{"formula": "Sn substituting for Ni at the (011) twin boundary in MnP-type NiSi", "case": "1.51 solute atoms per nm²", "xc": "DFT-PBEsol", "remark": "not checked against measurements", "segregation energy at the most favorable site relative to the corresponding bulk NiSi site, negative if segregating [eV]": -0.91}